Calculated properties

MgCo$_3$Al$_2$ (space group P4/mmm, No. 123) was studied in r2SCAN meta-GGA, where its R(450 nm) equals 48 %, its R(550 nm) equals 53 %, its R(633 nm) equals 53 % and its R(650 nm) equals 52 %.

Within r2SCAN meta-GGA, BaCa2Si6 (space group Immm) is found to have a R(450 nm) of 39 %, a R(550 nm) of 41 %, a R(633 nm) of 42 % and a R(650 nm) of 42 %.

Sr$_2$Pd$_2$Au$_{15}$ (space group R$\bar{3}$m, No. 166) was studied in r2SCAN meta-GGA, where its R(450 nm) equals 48 %, its R(550 nm) equals 57 %, its R(633 nm) equals 62 % and its R(650 nm) equals 62 %.

Within r2SCAN meta-GGA, Co$_2$NiZn (space group P4mm, No. 99) is found to have a R(450 nm) of 60 %, a R(550 nm) of 66 %, a R(633 nm) of 67 % and a R(650 nm) of 68 %.